| Compound | Space group | Theory | Height above the crystal of the lowest other structure that a search finds [meV per atom] |
|---|---|---|---|
| tetragonal Zr2Ir2SbAs | P-4m2, no. 115 | a search for other structures (r2SCAN, from learned potentials' guesses) | -6 |
| rhombohedral Ta2AsTe2 | R-3m, no. 166 | a search for other structures (PBEsol, from learned potentials' guesses) | -105 |